[B2GP-PLYP-D3(BJ)//ωB97X-D3(BJ)] gas-phase dissociative ionization e⁻ + MePO3H2 → CH2P(O)(OH)2⁺ (rearranged) + H + 2 e⁻, parent molecule: methylphosphonic acid (remark: not checked against measurements): thermodynamic energy threshold E_thr at 0 K = 12.58 eV
[r²SCAN+rVV10] GaF₃(011̄2) surface at its five-coordinated site, ligand transfer F* + SiCl2(CH3)2 → Cl* + SiFCl(CH3)2, which hands Cl to a top Ga atom (originally bonded to 5 F), surface unit cell of 2.01 nm²: Cl-Ga separation at the saddle point (bond formed in the reaction) = 2.36 Å, Si-F separation at the saddle point (bond formed in the reaction) = 2.26 Å, r(Si-Cl) at the TS, bond broken = 2.29 Å, minimum possible magnitude of the TS imaginary frequency = 83 cm-1
[DD-PBE0] oxygen vacancy (V_O) in amorphous indium gallium zinc oxide with In:Ga:Zn = 5:1:6, structure 1, 162 atoms per cell, EF = EC, μ = ½E(O₂) (remark: a learned potential made the glass; not checked against measurements; the highest saddle's energy is only estimated): sum of the lowest formation energy and the long-range migration barrier, charge +2 = 3.19 eV
[LAK on r²SCAN geometries] amorphous InGaO_x (In/Ga = 1/2), In atom (bonded to 5 O; 3.81 Å from the defect) at an O vacancy (charge +2; the missing O was bonded to 4 In; nearest metals In at 2.0 Å, In at 2.2 Å, In at 2.5 Å, Ga at 3.2 Å and In at 3.5 Å) (remark: such values missed their lab check, which had only other elements; a learned potential made the glass; includes a lasting rearrangement of the glass; the sign means little, as η is near 1): ¹¹⁵In C_Q = 198 MHz
[rev-vdW-DF2] reaction Ru(Me-amd)2(CO)2* + O* → Ru(Me-amd)2(CO)* + CO2* on Ru(0001), Me-amd: N,N'-dimethylacetamidinate (remark: this method puts whole depositions too far uphill): energy change of the surface reaction, each species adsorbed on its own = -0.03 eV
[r²SCAN+rVV10] La in place of Hf at the head-to-tail 90° domain wall on (011) in polar orthorhombic (Pca21) HfO2, a twin that exchanges b and c, by the operation (a,c,b), charge -1, defect at (0.5, 0.5, 0) of the non-polar parent's cell, one defect per 74 Å² of wall (remark: not checked against measurements; the two domains differ here, though by symmetry they shouldn't; the periodic cell distorts the wall's potential step; uncorrected for its images' field, which can attract the wall): magnitude of ΔE between the domains on either side of the wall = 0.070 eV
[HSE06 on r²SCAN geometries] amorphous InGaZnO4 of low density (4.75 g/cm³), O atom (bonded to 1 In and 2 Zn; 3.36 Å from the defect) at an O vacancy (charge 0; the missing O was bonded to 1 In and 2 Zn; nearest metals In at 2.0 Å, Zn at 2.2 Å, Zn at 2.6 Å, Ga at 3.1 Å and Ga at 3.3 Å) (remark: such values missed their lab check; a learned potential made the glass; includes a lasting rearrangement of the glass): C_Q (e²qQ/h) of ¹⁷O = 4.34 MHz
[r²SCAN+rVV10] hydrogenated amorphous silicon nitride (SiN:H) with 20% H (modelled as Si44N62H26), one Ne atom, at one cell's bottleneck, in a ring of 6 Si and 6 N atoms, centred 1.66 Å from the nearest atom of the undisturbed glass, closest contact Ne to H 1.96 Å (remark: the glass is a bond-switching model): diffusion jump length λ = 5.4 Å, largest net host-atom displacement for the hop across the barrier = 0.2 Å, energy barrier for that single jump from its higher-energy side at coarser settings = 1.62 eV, single-hop migration barrier from the deeper site (coarser settings) = 1.74 eV
[ωB97M(2)//PBE0-D3(BJ)] gas-phase reaction AlH2Cp → AlHCp + H (remark: not checked against measurements): enthalpy change for the reaction at 298 K = 334.0 kJ mol⁻¹
[RPBE ΔSCF on r²SCAN+rVV10 geometries] bare, unpassivated NiSi(010) (space group No. 62, Pnma setting, b shortest), surface Ni atom (bonded to H and 4 Si, and to Si of the adsorbate; 0.2 Å above the adsorbate-free surface's top heavy atom) beside intact adsorbed SiH4, adsorbed at an areal density of 0.89/nm² (remark: its lab check passed, but had no case like this; the thin slab distorts; the surface is metastable, as it has a lower form; at best metastable, as a reacted form is lower): Ni 2p3/2 core-level shift with respect to the substrate line = -0.32 eV
[DFT (r2SCAN)] low quartz (SiO₂), point defect S_O, most favourable atomic arrangement for each defect charge (remark: the supercell may bias an open shell's anisotropy; not checked against measurements): lowest principal value of the defect elastic dipole, q = +1, Fermi energy at the valence-band maximum (expansion positive) = 0.2 eV, elastic dipole tensor, middle principal component, q = +1, EF at VBM, positive if the defect expands the lattice = 1.7 eV, maximum eigenvalue of the elastic dipole tensor Pij for q = +1 and EF = E_VBM (positive = expansive) = 6.9 eV
[r²SCAN+rVV10] β-Si3N4(0001) with 6.0 NH2 and 6.0 NH per nm², band of the antisymmetric Si-N stretch of NH bonded to two Si (one mode per cell) at the reacting site after the step N-H* + SiMe2(NMe2)2 → N-SiMe2(NMe2)* + HNMe2, 1.5 nm² cell (remark: the product may have lower forms): mean bond distance of the stretching bonds = 1.718 Å, Cartesian harmonic force constant k coupling the two atoms along their bond = 19.8 eV/Å², fraction of the band's vibrational character from the assigned motion = 67 %